First-principles data

According to r2SCAN, O10 Si3 Sr1 Y2 [P2<sub>1</sub>/m] has an elastic constant (C46) of 24.9 GPa.